Computed values

According to r2SCAN ΔSCF, an O atom (neighbours Zn at 1.85 Å (which has 3 O), Ga at 1.89 Å (4 O), In at 2.12 Å (3 O); 2.71 Å from the defect) at an O vacancy holding one H (charge +1; as H on metal; the missing O was bonded to 2 In and 1 Zn; nearest metals In at 2.1 Å, Zn at 2.5 Å, In at 2.6 Å, Zn at 2.9 Å and Zn at 3.7 Å) in amorphous InGaZnO4 with a low mass density of 4.75 g cm⁻³ (remark: not checked against measurements; a learned potential made the glass; without the cell's charged background, about 0.2 eV higher per unit of positive charge) has an O 1s XPS binding energy shift vs. the mean over O atoms in the defect-free film of 0.38 eV.